{"formula": "FePdNi4 (100) surface", "sg": "C2/m", "case": "15.1 Å film", "xc": "DFT-HSE06", "remark": "doubtful: it includes the strain energy of another functional's geometry", "surface energy [J/m²]": 1.80}
{"formula": "SrRuGa (101) surface", "sg": "P4/nmm", "case": "7.5 Å film", "xc": "DFT-PBEsol", "surface energy [J/m²]": 1.09}